Computed values

[rSCAN] In2AlAs3 (I-4m2, tetragonal): me* = 0.05 m0
[PBEsol] TiSiO4 (Cmmm): me* = 0.83 m0
[LAK] SnSiO4 (I-4, tetragonal): me* = 0.54 m0
[r2SCAN] CaMg2As2 (P-3m1, trigonal): me* = 0.39 m0
[PBEsol] PbGeSeTe (R3m): me* = 0.14 m0
[PBE] B2NP (P-4m2, tetragonal): me* = 0.30 m0
[r2SCAN] NaNCO (R3m, rhombohedral), +1.5% equibiaxial strain in (0001), other strain components zero: me* = 0.64 m0
[LDA] baria (BaO) (Fm-3m, cubic), with the lattice vectors of SrO: me* = 0.45 m0; vs experimental value: unstrained BaO (phase not stated): electron mass 0.59 m_e (600 K, Hall mobility)
[PBEsol] K2PdC2 (P-3m1, trigonal), +1.5% uniaxial deformation along [0001]: me* = 0.39 m0
[PBEsol] cubic cadmium difluoride, at 10 gigapascals: me* = 0.38 m0; vs experimental value: CdF2 (Fm-3m) at ambient pressure: electron mass 0.4 m_e
[PBEsol] CdPb3F8 (Pm-3m, cubic): me* = 1.54 m0
[GLLB-SC] antifluorite sodium monosulfide (Fm-3m, cubic), at 8 gigapascals: me* = 0.37 m0